Calculations on SbAlO3 (P4mm) with rev-vdW-DF2 yield a mean electron effective mass of 0.33 m_e. Calculations on Cr3MnGaSn (P4mm) with DFT-PBE yield a density of states within about 0.2 eV of the Fermi level of 0.891 states/eV per atom. Calculations on GeSi$_{11}$ (Pmm2) with GFN1-xTB (tight binding) yield a hole mass (harmonic mean over directions) of 0.287 m_e, a shear modulus (Hill average) of 45.60 GPa, a Young's modulus (Hill average) of 115.6 GPa, a Poisson's ratio (Hill average) of 0.268 and a Vickers hardness (empirical estimate) of 6.885 GPa. With SCAN, we obtain for matlockite-type BrFPb (using the PbFCl cell parameters) a hole mass (harmonic mean over directions) of 0.965 m_e. Calculations on wurtzite MgTe with hybrid DFT (HSE06) yield a computed band gap of 3.3 eV. In experiments on it, the band gap is 3.49 eV (β, wurtzite, direct). With PBE+U, we obtain for Ru2Cr4O11 (C2/m) a largest spin moment on one atom of 2.850 μB. With PBE+SOC, we obtain for ordered In$_{0.5}$Ga$_{0.5}$Bi (P-4m2) (using the InGaSb$_{2}$ cell parameters) (remark: doubtful) a density of states within about 0.2 eV of the Fermi level of 0.096 states/eV per atom. Calculations on Ho$_{2}$CoGa$_{3}$ intermetallic (P6$_{3}$/mmc) with DFT-PBE yield a formation energy of -0.5 eV/atom. Calculations on ordered Sr$_{0.5}$Ca$_{0.5}$ (P4/mmm) with DFT-PBEsol (remark: without LO-TO splitting) yield a highest zone-center phonon frequency of 143 cm-1. Calculations on RbSn2AsBr2 (P-6m2) with PET-OMat-S (machine-learned potential) yield a bulk modulus of 25 GPa. With MACE-MPA-0 (machine-learned potential), we obtain for ordered In$_{0.5}$Ga$_{0.5}$Sb$_{0.375}$As$_{0.625}$ (P3m1) a bulk modulus of 49 GPa. With DFT-PBE, we obtain for Y$_{2}$O$_{3}$ (yttrium oxide) (P6/mmm) (starting from the P321 structure) an energy relative to the P-3m1 structure of 139.2 meV/atom. Calculations on Ta$_{5}$Nb$_{2}$Ru$_{7}$ intermetallic (P4/mmm) ((001) biaxial strain, ε$_{∥}$ = +4.5%, ε$_{⊥}$ = 0) with DFT-PBEsol yield a density of states within about 0.4 eV of the Fermi level of 0.940 states/eV per atom and a mean in-plane stress, positive in tension of 19.45 GPa. With DFT-PBE, we obtain for Mg3Si (P63/m) (remark: doubtful: the k-mesh, or the interpolation on it, may be too coarse) a density of states within about 0.2 eV of the Fermi level of 0.353 states/eV per atom. Calculations on TiNi$_{2}$AuZn$_{2}$ intermetallic (P4mm) ((100) biaxial strain, ε = -1.6%) with DFT-PBE yield a volume of 14 Å³/atom. With DFT-PBE, we obtain for TaWAl intermetallic (P-6m2) a volume of 17 Å³/atom.